Computed values

1. trigonal In2AlP2As (space group P3m1, #156), lattice parameters set to Ga2AlP2As values: GW (G0W0 from PBE) computed smallest direct gap 1.781 eV